When LaN2 (space group Fm-3m) is calculated with PET-OMat-S (machine-learned potential) (remark: doubtful: the cell is unstable against strain in DFT), the incompressibility is 92 GPa.